DFT results

1. Mg1 Rh2 Si1 (#225): r²SCAN+SOC average DOS within approximately ±0.2 eV of the Fermi level 0.303 states/eV per atom, mean Fermi speed 4.811 10⁵ m/s
2. As1 Au2 Bi1 Ca2 (#156): DFT (PBEsol) average DOS within approximately ±0.2 eV of the Fermi level 0.105 states/eV per atom, polycrystalline shear modulus in the Voigt-Reuss-Hill approximation 27.02 GPa, aggregate Young's modulus Y (VRH) 71.01 GPa, single-crystal elastic constant C11 118.4 GPa, single-crystal elastic constant C12 73.95 GPa, single-crystal elastic constant C13 41.06 GPa
3. B1 C1 Ti2 (#38): rVV10 average DOS within approximately ±0.2 eV of the Fermi level 0.385 states/eV per atom, mean Fermi speed 4.102 10⁵ m/s
4. Mg1 Ti2 Zr3 (#123): r²SCAN+SOC average DOS within approximately ±0.2 eV of the Fermi level 1.008 states/eV per atom